Within r2SCAN+D3(BJ), In4AlN3As2 (space group Cm) (-2% uniaxial strain along [010]) is found to have a density of states within about 0.2 eV of the Fermi energy of 0.080 states/eV per atom.